DFT results

[PBEsol] Hf2CBi (space group P63/mmc), (11-20) surface, 3.4 Å film: density of electronic states g(E) within roughly 0.2 eV on either side of the Fermi level = 0.394 states/eV per atom
[mBEEF] GaNi2Mg, (110)-oriented film, about 8 Å thick, with Sn for the outermost Ga: density of electronic states g(E) within roughly 0.2 eV on either side of the Fermi level = 0.614 states/eV per atom